Simulation summary

Formula & Space group & Theory & Remark & Result \\
\hline
CuAgCdGeS$_2$Te$_2$ & P1, #1 & LDA & doubtful: it includes the strain energy of another functional's geometry & energy relative to the composition-weighted average of Cu$_2$CdGeS$_2$Te$_2$ and Ag$_2$CdGeS$_2$Te$_2$ in their C2 forms -1.700 meV/atom \\
SrLiBi & P6$_3$/mmc, #194 & PBEsol & - & θ$_D$^el 227.7 K \\